Simulation summary

PBE predicts that TaB2 [P6/mmm] (on the lattice of VB2) has a density of states within about 0.2 eV of the Fermi level of 0.236 states/eV per atom, a mean Fermi velocity of 11.07 10⁵ m/s, a Drude plasma energy (mean over directions) of 9.999 eV, a Drude plasma energy (in the basal plane) of 9.656 eV, a Drude plasma energy (along c) of 10.65 eV and a resistivity times mean free path, ρλ (mean over directions) of 5.770 10⁻¹⁶ Ω m².